Computed values

- Al4Ga2N3P3 (space group P3m1), In at the Ga position (In_Ga) (4-fold site), 1 of 8 replaced: vdW-DF3-opt1 energy of substitution 1.23 eV